Computed values

At the DFT-r2SCAN level, tetragonal Ca2KRbP2 (#99) shows a cell volume per atom of 32 Å³ per atom.
At the DFT-r2SCAN level, rhombohedral GaScCO (#166) shows a cell volume per atom of 12 Å³ per atom.
At the DFT (LDA) level, rhombohedral ScBiSbInO6 (#146) (2 GPa) shows a cell volume per atom of 13 Å³ per atom.
According to DFT-HSE06, CrB-type YGe has a cell volume per atom of 23 Å³ per atom.